compound	space group	case	theory	remark	ionization energy [eV]
H3Na2Rb (100)	Immm	film thickness 7.6 Å	r²SCAN	-	4.17
cobaltite (cobalt arsenic sulfide)	-	(010) facet, film thickness 5.5 Å	HSE	-	5.64
PbSnS2	Pmmn	(100) surface, 4.1 Å film	vdW-DF-cx	-	4.87
MgCdS2	Cm	(010) surface, 6.1 Å film	TASK	-	6.26
Br6CdSbTl (11-20)	P312	film thickness 7.1 Å	HLE16	-	8.44
CoCuH6K2	-	(11-20) film, roughly 11 angstroms thick, using the ordered phase's crystallographic axes, outermost hydrogen atoms replaced by fluorine	HSE	-	5.37
H6RuSr2 (110)	Fm-3m	film thickness 8.0 Å	HSE	-	4.74
AgH3NBr	P21/m	(010) surface, 11.8 Å film	HSE	-	6.01
O6SnTa2 (110)	C2/m	film thickness 3.5 Å	HISS+SOC	doubtful: the cell's symmetry or starting geometry may have kept it from a lower structure	7.52
AlIn4P3Sb2 (100)	I-4m2	film thickness 8.6 Å	r2SCAN+D3(BJ)-ATM	-	4.90
double perovskite Ca2O6SbSc (010)	-	film thickness 8.5 Å	HSE	-	7.11
F4Fr2Mg (100)	I4/mmm	film thickness 10.5 Å	GGA-PBEsol	-	5.78
CdO6Sn5	Pm	sheet, 1L	rev-vdW-DF2	doubtful	4.98
InRhF6	C2/m	sheet, 1 layer	optB88-vdW	-	7.56
Bi2GeSe5Sn (010)	Cm	film thickness 11.6 Å	HISS+SOC	-	5.22
In2Ga2P3As	P3m1	(11-20) surface, 8.0 Å film	GGA-PBEsol	-	5.32
Cd3Se2Te3Zn2 (100)	Imm2	film thickness 8.7 Å	r²SCAN	-	5.50
Cl4Cu2KTl (010)	I222	film thickness 7.4 Å	HSE	doubtful: the cells may differ in a second way, such as a distortion that only some of them made, so their differences needn't come from the stated change	7.00
anti-K2NiF4-type Br2K4O (100)	-	film thickness 10.2 Å	HSEsol+SOC	-	3.56
AgIBr2	C2/m	(100) surface, 3.7 Å film	r2SCAN+D4	-	5.69
Po3Ra (100)	P4/mbm	film thickness 12.3 Å	HSE	-	5.03
ScPS4 (scandium thiophosphate)	-	sheet	r2SCAN+rVV10	-	6.79
Cs2Se4Sn2Sr (010)	C2/m	film thickness 6.3 Å	HISS	doubtful: the cells may differ in a second way, such as a distortion that only some of them made, so their differences needn't come from the stated change	4.95
SnTeS4	Pmn21	sheet, 1 layer	TASK	-	6.14
HgSe2Zn (110)	I-42d	film thickness 8.3 Å	DFT-LDA	-	5.74
Ga2In2SSe3	Pm	sheet, layer count 2	r2SCAN+D3(BJ)	doubtful	6.00
Bi2O3 (bismuth(III) oxide)	Pbcn	(010) facet, film thickness 7.8 Å	DFT-LDA	-	5.15
Al2Ga3InP6 (100)	C2	film thickness 11.7 Å	r2SCAN+D3(BJ)-ATM	-	5.69
S2SnSr (100)	Pmn21	film thickness 4.1 Å	HISS	-	5.08
Ga5AlN3As3	P31m	(10-10) surface, 5.3 Å film	r²SCAN	-	5.29
NaHF2 (sodium hydrogen difluoride)	Pnnm	(001) facet, film thickness 6.9 Å	SCAN	-	8.74
AlCuNiZr (110)	F-43m	film thickness 4.3 Å	HSE12s	-	3.99